{"formula": "tetragonal Mg2Ru2Sn", "sg": "I4/mmm", "xc": "DFT-r2SCAN", "net magnetic moment μ [μB/atom]": 0.00}
{"formula": "tetragonal K4Ba2As2O", "sg": "I4/mmm", "xc": "r2SCAN+rVV10", "net magnetic moment μ [μB/atom]": 0.00}
{"formula": "Ra3Ba", "sg": "Pm-3m", "xc": "DFT-PBE", "net magnetic moment μ [μB/atom]": 0.00}
{"formula": "cubic Cs2PtI6", "sg": "Fm-3m", "xc": "DFT-r2SCAN", "net magnetic moment μ [μB/atom]": 0.00}
{"formula": "hexagonal TlGaO3", "sg": "P63/mmc", "xc": "DFT-r2SCAN", "net magnetic moment μ [μB/atom]": 0.00}
{"formula": "rhombohedral InSCl", "sg": "R-3m", "xc": "rev-vdW-DF2", "net magnetic moment μ [μB/atom]": 0.00}
{"formula": "monoclinic BiInSe3", "sg": "P21/m", "xc": "HSE06+D3", "net magnetic moment μ [μB/atom]": 0.00}
{"formula": "LaZnIn2Al", "sg": "I4mm", "xc": "DFT-r2SCAN", "net magnetic moment μ [μB/atom]": 0.00}